DFT results

Crystal  Space group  Case  Method  Remark  Result
free-standing ZrO2 slab (parent phase: polar orthorhombic Pca21, orientation: (100), cation layers: 6)  -  polarization along c, 1×2 supercell of 51 Å², unpassivated, 1 La on Zr sites and 1 F on O sites, dopants at the surface cation layer  r2SCAN+rVV10  not checked against measurements; the doped film is only metastable  lanthanum dissolution energy (hexagonal La2O3 + HF in, monoclinic ZrO2 + H2O out) -2.431 eV per La; ΔE_vac(doped) − ΔE_vac(undoped) with ΔE_vac taken as dopant-side face minus far face -0.79 eV
α-aluminium oxide  R-3c  Y_Al–Zn_Al center, charge state -1  r2SCAN  -  average net Bader charge of 2 oxygen atoms at a distance of 1.5 Å from the defect centre -1.54 e; O Bader charge (one atom, 2.3 Å from the defect center) -1.64 e; O Bader charge (one atom, 2.4 Å from the defect center) -1.64 e; O Bader charge (one atom, 2.6 Å from the defect center) -1.59 e; Al Bader charge (one atom, 2.7 Å from the defect center) 2.52 e; O Bader charge (one atom, 2.8 Å from the defect center) -1.62 e